Formula & Symmetry & Case & Theory & Remark & Result \\
\hline
Cs$_5$As$_3$O$_{10}$ & C2/c, monoclinic & - & r2SCAN+rVV10 & - & density 4.67 g cm⁻³; formation energy with respect to competing phases 11 meV/atom; cohesive energy 4.14 eV/atom \\
KSr$_2$VO$_5$ & I4/mcm, tetragonal & - & DFT-HSE06 & - & calculated E$_g$^dir 3.06 eV \\
ZnF$_2$·H$_2$O & Cmcm, orthorhombic & - & DFT-r2SCAN & - & E$_{form}$ -1.79 eV/atom \\
Ag$_3$InSb$_2$S$_6$ & R3, rhombohedral & - & r2SCAN+rVV10 & - & bulk modulus B 30 GPa \\
Ta2FeOsAl2 & P21/m & (10-2) surface & DFT-r2SCAN & - & WF 4.54 eV \\
bilayer ruthenate Ca$_3$Ru$_2$O$_7$ & - & - & a learned potential, on slabs that it relaxed and DFT didn't & - & average surface energy of the equilibrium crystal shape from slabs relaxed with a machine-learned potential rather than DFT 1.29 J/m^2; surface area share of the dominant form in the equilibrium morphology (slabs relaxed by ML potential, not DFT) 39 %; flatness of the Wulff construction from slabs optimized with a machine-learned interatomic potential and not with DFT 1.31; equilibrium crystal shape (ECS) elongation from MLFF-relaxed slabs without DFT relaxation 1.01; Wulff shape sphericity (MLIP-relaxed slabs, no DFT relaxation) 0.88 \\
PbSnSeS & Cm & - & vdW-DF3-opt2 & - & density 6.77 g cm⁻³; formation energy with respect to competing phases 47 meV/atom \\
In$_3$Zr$_9$N$_{10}$ & P$\bar{3}$m1, trigonal & - & DFT-r2SCAN & - & E$_{form}$ -1.60 eV/atom \\
MnAl$_2$B & Cmcm, orthorhombic & - & DFT-r2SCAN & - & density 4.23 g cm⁻³; formation energy with respect to competing phases 44 meV/atom; cohesive energy 4.36 eV/atom; density of states at the Fermi level 0.30 per eV per atom \\
Sr$_4$GdSn$_{11}$O$_{16}$ & P1, triclinic & - & DFT-r2SCAN & - & density 5.77 g cm⁻³; formation energy with respect to competing phases 162 meV/atom; cohesive energy 4.81 eV/atom \\
MnCo$_3$NiAl$_5$ & R3m, rhombohedral & - & DFT-r2SCAN & - & net magnetization 0.58 μB/atom \\
BaIn$_2$SiSe$_2$S$_4$(11$\bar{2}$0) & P3$_1$, trigonal & against: water & HSE06, as a correction to r2SCAN+rVV10 & - & ionisation energy calculated with HSE06 6.34 eV; E$_{vac}$ − E$_C$ (HSE06) 3.32 eV \\
Cd$_3$SnTe$_5$ & P1, triclinic & - & r2SCAN+rVV10 & - & E$_{form}$ -0.38 eV/atom \\
Al3MoO6 & R3 & - & r2SCAN+U & - & bulk modulus B 234 GPa \\
pyrochlore Bi$_2$Sn$_2$O$_7$ & - & - & DFT-HSE06 & - & E$_{form}$ -1.42 eV/atom \\
Sr4YBiSe4 & I4/m & - & DFT-r2SCAN & - & shear modulus of elasticity 31 GPa; Young's modulus of elasticity 75 GPa \\
InO & I4/mmm & (213) surface & DFT-r2SCAN & - & surface formation energy 0.88 J/m^2 \\
LaAlN$_2$(112) & Pnma, orthorhombic & - & DFT-r2SCAN & - & r2SCAN molecular adsorption energy of CH$_4$ -0.23 eV \\
LiYF4 & I41/a & - & r2SCAN, with faces that a learned potential relaxed and DFT didn't & - & 5 nm particle formation energy from slabs optimized with a machine learning potential rather than DFT -3.990 eV/atom \\
ordered Mg$_{3.25}$Zn$_{1.75}$SbO$_7$F(112) & I$\bar{4}$2m, tetragonal & - & DFT-r2SCAN & may be polar & surface formation energy 1.20 J/m^2 \\
Mn$_3$O(SeO$_3$)$_3$ & C2/m, monoclinic & neutral missing oxygen atom (VO) & DFT-r2SCAN & - & total magnetic moment change ΔM upon vacancy formation 0.86 μB \\
HfB$_4$O$_8$ & C2/c, monoclinic & - & DFT-r2SCAN & - & net magnetization 0.00 μB/atom \\
Zr$_6$Al$_4$N$_3$ & Cmcm, orthorhombic & - & DFT-r2SCAN & - & cell volume per atom 15.7 A^3/atom \\
Na$_2$Ba(O$_2$)(SO$_4$) & Cmc2$_1$, orthorhombic & - & r2SCAN+rVV10 & - & net magnetization 0.00 μB/atom \\